DFT results

1. Hf diffusion along the (10-12)[1-210] symmetric tilt grain boundary in hcp Ru: PBEsol (remark: the same calculation in r2SCAN missed its lab check) migration barrier of the pair of substitutional Hf and a vacancy on Ru sites (along [1-210]) 2.56 eV, migration barrier of the pair of substitutional Hf and a vacancy on Ru sites (along [10-1-1]) 3.64 eV